Simulation summary

When the band of the rock of CH3 bonded to N (the 3rd highest in wavenumber of 3 such; 2 modes per cell) at the reacting site after the step O-H* + Mo(NtBu)2(NMe2)2 → O-Mo(NtBu)2(NMe2)* + HNMe2 on alpha-cristobalite SiO2 (101) surface carrying 4.9 × 10¹⁴ single silanols/cm² (in-plane cell area of 1.6 nm²) is calculated with PBEsol (remark: such values missed their lab check in r2SCAN+rVV10; the product may have lower forms), the intensity-weighted mean harmonic frequency is 1026 cm-1. When the band of the torsion of SiH bonded to Ge (mixed with the bend of H bonded to two Si; one mode per cell) at the reacting site after the step SiH3* → SiH* + H2(g) (at two bonded surface atoms (Ge-SiH3 and Ge-H)) on otherwise H-covered Si(110) (1.3 nm² cell) is calculated with PBEsol (remark: the product may have lower forms), the harmonic vibrational frequency is 489 cm-1. We ran rev-vdW-DF2 on the band of the O-H stretch of hydrogen-bonded OH2 bonded to Al (the highest in wavenumber of 6 such; one mode per cell) on AlN(0001), with OH on three in four of the top Al atoms and H2O on the rest (1.0 nm² cell) (remark: the slab has an unscreened polarization field) and found that its harmonic vibrational frequency is 3139 cm-1. When O on N's site next to Si on N's site in beta-Si3N4 (P63/m) (charge -2, C1 symmetry, local vibrational mode: the only one, in a phonon gap) is calculated with HSE06 at r2SCAN's lattice (remark: its lab check passed, but had no case like this; may lie within the host's longitudinal optical band), the harmonic frequency is 756 cm-1. We ran r2SCAN+rVV10 on the band of the Si-O stretch of O bonded to two Hf and Si (mixed with the skeletal bend at Si bonded to three C and O; one mode per cell) at the reacting site after the step SiMe3(NMe2) → SiMe3* + NMe2* on bare monoclinic HfO2(-111) (1.3 nm² cell) (remark: such values missed their lab check in r2SCAN+rVV10; the product may have lower forms) and found that its harmonic vibrational frequency is 899 cm-1 and its harmonic frequency with H replaced by D is 882 cm-1. We ran PBEsol at r2SCAN's lattice on Y(Al)–C(Al) in α-Al2O3 (R-3c) (charge +1, C1 symmetry, local vibrational mode: the 2nd highest of 3) (remark: its lab check passed, but had no case like this) and found that its harmonic frequency is 1399 cm-1. When H(i)–C(i) in 4H-SiC (4H polytype, charge +1, Cs symmetry, local vibrational mode: the 2nd highest of 6, mainly a stretch of C-C) is calculated with RPBE at r2SCAN's lattice, the harmonic frequency is 1526 cm-1.